Simulation summary

When Mo1 Re1 Se8 Ta2 (space group P3m1, no. 156) is calculated with PBE+D3(BJ), the magnetization M is 0.04 μ_B/atom.

We ran DFT-PBEsol on Mn1 Te1 (space group Cmcm, no. 63) and found that its magnetization M is 0.00 μ_B/atom.